{"compound": "LiNbIrGa", "space_group": "F-43m", "method": "DFT (PBEsol)", "remark": "without LO-TO splitting", "highest phonon wavenumber at q = 0 (without LO–TO splitting) [cm-1]": 437}
{"compound": "ZrMn2Pd9", "space_group": "P4/mmm", "method": "PET-OMat-S (machine-learned potential)", "remark": "without LO-TO splitting", "highest phonon wavenumber at q = 0 (without LO–TO splitting) [cm-1]": 200}
{"compound": "MgAlInS2Te2", "space_group": "C2", "method": "PET-MAD-S 1.6 (machine-learned potential)", "remark": "without LO-TO splitting", "highest phonon wavenumber at q = 0 (without LO–TO splitting) [cm-1]": 429}
{"compound": "In3CdCo4", "space_group": "No. 123", "method": "PET-OMat-S (machine-learned potential)", "remark": "without LO-TO splitting", "highest phonon wavenumber at q = 0 (without LO–TO splitting) [cm-1]": 201}
{"compound": "AlBPSb", "space_group": "No. 6", "method": "MACE-MPA-0 (machine-learned potential)", "remark": "without LO-TO splitting", "highest phonon wavenumber at q = 0 (without LO–TO splitting) [cm-1]": 503}
{"compound": "Ag2MgGeS2Se2", "space_group": "Fmm2", "method": "SevenNet-0 (machine-learned potential)", "remark": "without LO-TO splitting", "highest phonon wavenumber at q = 0 (without LO–TO splitting) [cm-1]": 317}
{"compound": "Pb3Hg2S3Se2", "space_group": "No. 44", "method": "PET-OMat-S (machine-learned potential)", "remark": "without LO-TO splitting", "highest phonon wavenumber at q = 0 (without LO–TO splitting) [cm-1]": 214}
{"compound": "C3H6N6O5", "space_group": "No. 14", "system": "at 3 GPa", "method": "rVV10", "remark": "without LO-TO splitting", "highest phonon wavenumber at q = 0 (without LO–TO splitting) [cm-1]": 3470}
{"compound": "CoCu", "space_group": "No. 51", "method": "SevenNet-l3i5 (machine-learned potential)", "remark": "without LO-TO splitting", "highest phonon wavenumber at q = 0 (without LO–TO splitting) [cm-1]": 283}
{"compound": "La2NiZn3", "space_group": "Pmm2", "method": "MACE-MPA-0 (machine-learned potential)", "remark": "without LO-TO splitting", "highest phonon wavenumber at q = 0 (without LO–TO splitting) [cm-1]": 147}
{"compound": "BaSrCr4O8", "space_group": "P-31m", "method": "rigid-ion Morse (force field)", "remark": "doubtful: it relaxed to a cell whose proportions differ from the given one's by over 8%; without LO-TO splitting", "highest phonon wavenumber at q = 0 (without LO–TO splitting) [cm-1]": 814}
{"compound": "In3AgAs2S2", "space_group": "No. 115", "method": "r2SCAN meta-GGA", "remark": "without LO-TO splitting", "highest phonon wavenumber at q = 0 (without LO–TO splitting) [cm-1]": 288}
{"compound": "KCNS", "space_group": "Pbcm", "method": "DFT (PBEsol)", "remark": "without LO-TO splitting", "highest phonon wavenumber at q = 0 (without LO–TO splitting) [cm-1]": 2061}
{"compound": "PdRu3Mn8", "space_group": "No. 123", "method": "DFT (PBEsol)", "remark": "doubtful; without LO-TO splitting", "highest phonon wavenumber at q = 0 (without LO–TO splitting) [cm-1]": 285}
{"compound": "C26H10F4S4", "space_group": "No. 14", "method": "r2SCAN+D3(BJ)", "remark": "without LO-TO splitting", "highest phonon wavenumber at q = 0 (without LO–TO splitting) [cm-1]": 3241}
{"compound": "Bi2GaMgPd8Mn4", "space_group": "No. 12", "method": "MACE-MPA-0 (machine-learned potential)", "remark": "without LO-TO splitting", "highest phonon wavenumber at q = 0 (without LO–TO splitting) [cm-1]": 270}
{"compound": "Ag2KPCl6", "space_group": "No. 146", "method": "PET-MAD-S 1.6 (machine-learned potential)", "remark": "without LO-TO splitting", "highest phonon wavenumber at q = 0 (without LO–TO splitting) [cm-1]": 386}
{"compound": "Hf2NbSiC4", "space_group": "No. 156", "method": "MACE-MPA-0 (machine-learned potential)", "remark": "without LO-TO splitting", "highest phonon wavenumber at q = 0 (without LO–TO splitting) [cm-1]": 555}
{"compound": "RuWTi2N4", "space_group": "No. 187", "method": "SevenNet-l3i5 (machine-learned potential)", "remark": "without LO-TO splitting", "highest phonon wavenumber at q = 0 (without LO–TO splitting) [cm-1]": 669}
{"compound": "Rh2NbZr2", "space_group": "No. 71", "method": "r2SCAN meta-GGA", "remark": "without LO-TO splitting", "highest phonon wavenumber at q = 0 (without LO–TO splitting) [cm-1]": 237}
{"compound": "Cu2AgNi", "space_group": "No. 10", "method": "SevenNet-0 (machine-learned potential)", "remark": "without LO-TO splitting", "highest phonon wavenumber at q = 0 (without LO–TO splitting) [cm-1]": 251}
{"compound": "MoSc2S", "space_group": "No. 166", "method": "HSE06 hybrid DFT", "remark": "without LO-TO splitting", "highest phonon wavenumber at q = 0 (without LO–TO splitting) [cm-1]": 330}
{"compound": "CoIr2Y2", "space_group": "No. 71", "method": "PET-OMat-S (machine-learned potential)", "remark": "without LO-TO splitting", "highest phonon wavenumber at q = 0 (without LO–TO splitting) [cm-1]": 226}
{"compound": "Cs3In3As2", "space_group": "R-3m", "method": "PET-MAD-S 1.6 (machine-learned potential)", "remark": "without LO-TO splitting", "highest phonon wavenumber at q = 0 (without LO–TO splitting) [cm-1]": 173}
{"compound": "NbCs2O3F", "space_group": "No. 107", "method": "vdW-DF2", "remark": "without LO-TO splitting", "highest phonon wavenumber at q = 0 (without LO–TO splitting) [cm-1]": 744}
{"compound": "V6WMo", "space_group": "P4/mmm", "method": "SevenNet-l3i5 (machine-learned potential)", "remark": "without LO-TO splitting", "highest phonon wavenumber at q = 0 (without LO–TO splitting) [cm-1]": 242}
{"compound": "InCo2Mn", "space_group": "No. 225", "method": "PET-OMat-S (machine-learned potential)", "remark": "without LO-TO splitting", "highest phonon wavenumber at q = 0 (without LO–TO splitting) [cm-1]": 238}
{"compound": "AgBSe2", "space_group": "I-42d", "method": "PET-OMat-S (machine-learned potential)", "remark": "without LO-TO splitting", "highest phonon wavenumber at q = 0 (without LO–TO splitting) [cm-1]": 554}
{"compound": "Ni2KIO6", "space_group": "No. 146", "method": "DFT (PBEsol)", "remark": "not the ground state; without LO-TO splitting", "highest phonon wavenumber at q = 0 (without LO–TO splitting) [cm-1]": 652}
{"compound": "Sn4C2TeSe", "space_group": "P-6m2", "method": "DFT (PBEsol)", "remark": "without LO-TO splitting", "highest phonon wavenumber at q = 0 (without LO–TO splitting) [cm-1]": 235}
{"compound": "CFN", "space_group": "No. 129", "method": "rVV10", "remark": "without LO-TO splitting", "highest phonon wavenumber at q = 0 (without LO–TO splitting) [cm-1]": 2283}
{"compound": "Sn5Ag2", "space_group": "No. 12", "method": "PET-OMat-S (machine-learned potential)", "remark": "doubtful; without LO-TO splitting", "highest phonon wavenumber at q = 0 (without LO–TO splitting) [cm-1]": 127}